Computed values

compound  space group  functional  remark  formation energy [eV/atom]  experiment
Pb₂OFCl  Cmme  PBE  -  -1.58  -
IrPtGeSi  Pmc2₁  r2SCAN+SOC  doubtful: it includes the strain energy of another functional's geometry  -0.56  -
BaCaH₄Ge₂O₈  I-4  PBEsol+D3(BJ)  doubtful: it includes the strain energy of another functional's geometry  -1.93  -
HfTa₂Mo₃C₆  Pm  SCAN  doubtful: it includes the strain energy of another functional's geometry  -0.32  -
Pt₃Ge₂  Cmcm  PBE  -  -0.42  -
TiCuSb  P6₃/mmc  WC  doubtful: it includes the strain energy of another functional's geometry  -0.19  -
Sc₃In₂N₅  Immm  PBEsol  -  -1.16  -
Ca₂PI  R-3m  PBE  -  -1.48  -
Cu₃S₄  Fd-3m  PBEsol  -  -0.08  -
PtNiAl3  P3m1  r2SCAN+rVV10  doubtful: it includes the strain energy of another functional's geometry  -0.85  -
SiSn  P3m1  PBEsol  -  0.12  -
rutile HfO₂  -  PW91  doubtful: it includes the strain energy of another functional's geometry  -3.51  HfO2 (monoclinic, P21/c): formation enthalpy -1113 kJ/mol (298 K)
PtNiSi₂  Pmn2₁  PW91  doubtful: it includes the strain energy of another functional's geometry  -0.56  -
Cd₃Hg₃Be₂Zn₄S₁₂  Cm  r²SCAN  -  -0.70  -
RuPt₂RhNi₂  C2  PBE  doubtful: it includes the strain energy of another functional's geometry  0.05  -
Mg₉Zn₂CdO₁₂  C2/m  LAK  doubtful: it includes the strain energy of another functional's geometry  -2.62  -
H₅AsP₂O₁₀  P-1  rev-vdW-DF2  -  -1.56  -
alpha-SnO  P4/nmm  MACE-MPA-0 (machine-learned potential)  doubtful: it includes the strain energy of another functional's geometry  -1.40  formation enthalpy -285.8 kJ/mol (romarchite)
CaGe₂  P6₃mc  PBE+D3(BJ)  doubtful: it includes the strain energy of another functional's geometry  -0.54  -
TaSiC₂  R3m  LDA  doubtful: it includes the strain energy of another functional's geometry  0.08  -
Ga2AlP2Sb  P3m1  PBEsol  -  -0.29  -
HfPbSi₄N₈  R3m  LDA  doubtful: it includes the strain energy of another functional's geometry  -1.02  -
Si2CO6  C222  r²SCAN  doubtful: it includes the strain energy of another functional's geometry  -2.27  -
MgInPO5  P21/c  r²SCAN  -  -2.41  -